DFT results

CoTeBr [C2/m] by r2SCAN+rVV10 → density 6.36 g/cm³, energy above competing phases 102 meV/atom, cohesive energy 3.30 eV/atom